DFT results

With SevenNet-0+D3(BJ) (machine-learned potential), we obtain for AlN6Sc5 in C2/m, No. 12 a formation enthalpy of -2.0 eV/atom.

As measured, HgCr2S4 (Fd-3m) has a saturation moment per atom of 0.78 μB (spinel, in a saturating field, metamagnetic, spiral order in zero field). With LAK, we obtain for HgCr2S4 in Fd-3m a net magnetization of 0.9 μB/atom.

Calculations on GaAlPSb in R3m with DFT-PBEsol yield a CBM effective mass of 0.29 m_e.

Calculations on O3W in Cmcm, No. 63 (applied [001]–[100] shear of +3%) with DFT-PBE yield a softest optical mode frequency at q = 0 (negative if unstable) of 68.64 1/cm.

Calculations on I6Na3Sc in Fm-3m, No. 225 (at 6 gigapascals) with DFT-PBE yield an atomic volume of 34 Å3/atom.

With DFT-PBE, we obtain for As2CdPt in R3m, No. 160 (cell parameters taken from MgPtAs2) a D(E) averaged from about 0.2 eV below to about 0.2 eV above EF of 0.545 states/eV per atom and a mean carrier speed at the Fermi energy of 5.891 10⁵ m/s.

With PET-OMat-S (machine-learned potential), we obtain for CaHfMn4Si4 in C2/m, No. 12 a G_Hill of 69.12 GPa and a polycrystalline Young's modulus (Hill) of 177.0 GPa.

With PET-OMat-S (machine-learned potential), we obtain for LaLiO7Sb2 in I-4m2, No. 119 a G_Hill of 46.81 GPa, a polycrystalline Young's modulus (Hill) of 115.0 GPa, a C11 of 207.0 GPa, a C12 of 5.07 GPa, a C13 of 45.86 GPa and a C33 of 74.34 GPa.

With DFT-PBE, we obtain for Fe3Mn2Ni4Pd in P4mm, No. 99 (+1.5% axial strain along [110] at fixed cross-section) a net magnetization of 1.9 μB/atom.

Calculations on BiSb in R3m, No. 160 with DFT (LDA) yield an atomic volume of 32 Å3/atom.

With DFT (LDA), we obtain for Ca2O6SbTa in I4/m, No. 87 a ρ of 6.047 g cm⁻³, an average nearest-neighbor distance of 2.086 Å, a cell length a of 5.647 Å, a lattice constant c of 8.248 Å and a Sb-site bond length averaged over the 6 nearest neighbours of 2.218 Å.

Calculations on GaSe4Ta in P2/m, No. 10 (uniaxially strained by +1.5% along [001]) with PBE+D3(BJ) yield an atomic volume of 23 Å3/atom.